Relaxed structures from a DFT study of gaseous MoCl5(hmds); name: (bis(trimethylsilyl)amido)pentachloromolybdenum

They can include metastable forms and fragments. An ion may have rearranged or come apart. Learned potentials proposed many of the starting structures.

The neutral form of MoCl5(hmds) (6 C, 5 Cl, 18 H, 1 Mo, 1 N and 2 Si atoms, singlet), relaxed in ωB97X-D3(BJ):
33
pbc="F F F"
Mo -0.768 -2.327 0.688
Cl -0.694 -4.034 2.198
Cl -3.032 -2.081 0.251
Cl -1.007 -3.68 -1.16
Cl 1.506 -2.95 0.457
Cl -1.4 -1.152 2.649
C 0.471 1.885 1.471
Si 1.251 0.267 0.966
C 2.618 0.377 -0.302
C 1.95 -0.48 2.521
N -0.139 -0.697 0.143
Si -1.023 0.317 -1.187
C -2.386 1.208 -0.282
C -1.605 -0.754 -2.584
C 0.182 1.496 -1.984
H 0.01 2.474 0.671
H 1.262 2.501 1.93
H -0.289 1.688 2.242
H 2.714 1.376 -0.749
H 2.478 -0.359 -1.106
H 3.566 0.132 0.2
H 2.682 -1.268 2.308
H 2.473 0.348 3.031
H 1.194 -0.872 3.211
H -2.482 0.85 0.753
H -2.199 2.292 -0.262
H -3.347 1.031 -0.786
H -1.972 -0.063 -3.363
H -2.416 -1.44 -2.317
H -0.777 -1.337 -3.014
H -0.433 2.054 -2.712
H 0.957 0.965 -2.553
H 0.658 2.231 -1.327

The cation of MoCl5(hmds) (6 C, 5 Cl, 18 H, 1 Mo, 1 N and 2 Si atoms, charge +1, doublet), relaxed in ωB97X-D3(BJ):
33
pbc="F F F"
Mo -0.303 -2.127 0.771
Cl -1.732 -2.292 4.321
Cl -2.189 -3.289 0.949
Cl 0.45 -3.146 -1.069
Cl 1.208 -2.962 2.15
Cl -1.308 -0.885 3.001
C 1.32 2.236 -0.004
Si 1.462 0.484 0.59
C 2.754 -0.481 -0.318
C 1.714 0.551 2.426
N -0.138 -0.424 0.246
Si -1.279 0.198 -1.076
C -2.001 1.791 -0.465
C -2.656 -1.02 -1.334
C -0.235 0.267 -2.606
H 1.076 2.367 -1.065
H 2.321 2.673 0.156
H 0.614 2.818 0.606
H 2.506 -0.594 -1.384
H 2.908 -1.484 0.106
H 3.711 0.063 -0.248
H 1.807 -0.424 2.919
H 2.66 1.094 2.588
H 0.922 1.132 2.924
H -2.351 1.694 0.575
H -1.321 2.648 -0.53
H -2.885 2.018 -1.084
H -3.241 -0.585 -2.163
H -3.333 -1.112 -0.474
H -2.336 -2.019 -1.659
H -0.882 0.585 -3.441
H 0.145 -0.736 -2.852
H 0.612 0.961 -2.558

The anion of MoCl5(hmds) (6 C, 5 Cl, 18 H, 1 Mo, 1 N and 2 Si atoms, charge -1, doublet), relaxed in ωB97X-D3(BJ):
33
pbc="F F F"
Mo 1.425 2.11 -0.551
Cl 0.06 3.88 0.103
Cl 0.586 2.353 -2.723
Cl 2.302 2.121 1.679
Cl 3.184 3.61 -1.002
Cl 2.971 0.502 -1.487
C 0.447 -2.378 0.006
Si 0.947 -0.805 0.914
C 0.156 -0.639 2.604
C 2.765 -1.118 1.217
N 0.369 0.617 -0.056
Si -1.289 0.379 -0.754
C -2.41 -0.552 0.443
C -1.081 -0.588 -2.346
C -2.292 1.927 -1.027
H -0.619 -2.543 -0.18
H 0.827 -3.224 0.604
H 0.976 -2.395 -0.96
H -0.918 -0.422 2.59
H 0.665 0.183 3.13
H 0.319 -1.569 3.175
H 3.224 -1.634 0.364
H 3.346 -0.216 1.435
H 2.803 -1.786 2.098
H -3.335 -0.756 -0.125
H -2.045 -1.502 0.845
H -2.685 0.102 1.285
H -0.03 -0.571 -2.668
H -1.68 -0.124 -3.145
H -1.402 -1.635 -2.232
H -1.852 2.626 -1.745
H -2.462 2.461 -0.081
H -3.27 1.583 -1.411

The neutral form of MoCl4(hmds) (6 C, 4 Cl, 18 H, 1 Mo, 1 N and 2 Si atoms, doublet), relaxed in ωB97X-D3(BJ):
32
pbc="F F F"
Mo 0.22 -0.549 2.414
Cl 0.604 1.62 3.164
Cl -1.625 -0.512 3.722
Cl -0.112 -2.843 2.217
Cl 2.261 -1.067 3.24
C 0.673 2.591 -0.273
Si 1.331 0.855 -0.186
C 1.617 0.11 -1.873
C 2.976 0.813 0.669
N 0.06 -0.15 0.66
Si -1.376 -0.745 -0.302
C -1.922 0.645 -1.421
C -0.809 -2.243 -1.243
C -2.844 -1.147 0.757
H -0.114 2.712 -1.029
H 0.282 2.908 0.704
H 1.505 3.264 -0.536
H 1.994 -0.921 -1.786
H 2.406 0.71 -2.356
H 0.746 0.111 -2.539
H 2.966 1.257 1.671
H 3.388 -0.204 0.735
H 3.651 1.41 0.032
H -2.234 1.521 -0.831
H -1.182 0.967 -2.164
H -2.809 0.284 -1.968
H -1.699 -2.768 -1.627
H -0.166 -1.995 -2.097
H -0.272 -2.938 -0.581
H -2.675 -1.978 1.452
H -3.64 -1.442 0.051
H -3.203 -0.277 1.324

The cation of MoCl4(hmds) (6 C, 4 Cl, 18 H, 1 Mo, 1 N and 2 Si atoms, charge +1, singlet), relaxed in ωB97X-D3(BJ):
32
pbc="F F F"
Mo -1.864 0.662 -1.428
Cl -1.531 2.852 -0.864
Cl -1.284 1.163 -3.499
Cl -2.535 -1.391 -2.129
Cl -3.952 0.947 -0.713
C -0.458 -1.649 2.028
Si -0.698 0.111 1.499
C 0.574 1.373 1.967
C -2.366 0.684 2.053
N -0.573 0.079 -0.389
Si 1.13 -0.321 -1.162
C 1.828 1.347 -1.545
C 0.85 -1.442 -2.606
C 2.14 -1.261 0.074
H -0.897 -2.348 1.299
H -1.004 -1.784 2.976
H 0.588 -1.929 2.2
H 0.518 1.501 3.061
H 0.328 2.345 1.512
H 1.608 1.112 1.713
H -2.639 1.692 1.717
H -2.275 0.717 3.153
H -3.175 -0.02 1.817
H 2.856 1.208 -1.921
H 1.259 1.882 -2.316
H 1.882 1.983 -0.65
H 0.324 -2.358 -2.301
H 0.324 -0.998 -3.457
H 1.856 -1.74 -2.951
H 1.743 -2.27 0.249
H 3.121 -1.382 -0.421
H 2.323 -0.764 1.033

The anion of MoCl4(hmds) (6 C, 4 Cl, 18 H, 1 Mo, 1 N and 2 Si atoms, charge -1, triplet), relaxed in ωB97X-D3(BJ):
32
pbc="F F F"
Mo 0.239 -0.585 2.525
Cl 0.77 1.685 3.116
Cl -1.626 -0.364 3.85
Cl -0.274 -2.904 2.146
Cl 2.301 -1.287 3.261
C 0.673 2.656 -0.282
Si 1.254 0.883 -0.115
C 1.6 0.203 -1.843
C 2.949 0.83 0.669
N 0.063 -0.153 0.664
Si -1.289 -0.795 -0.262
C -1.906 0.552 -1.435
C -0.823 -2.297 -1.279
C -2.817 -1.151 0.755
H -0.174 2.75 -0.977
H 0.372 3.046 0.701
H 1.501 3.277 -0.664
H 2.013 -0.816 -1.768
H 2.372 0.841 -2.306
H 0.738 0.174 -2.522
H 2.976 1.236 1.687
H 3.334 -0.201 0.698
H 3.619 1.427 0.026
H -2.255 1.422 -0.857
H -1.177 0.903 -2.177
H -2.774 0.146 -1.983
H -1.729 -2.715 -1.75
H -0.106 -2.051 -2.075
H -0.384 -3.067 -0.629
H -2.68 -1.958 1.484
H -3.614 -1.437 0.047
H -3.146 -0.25 1.294
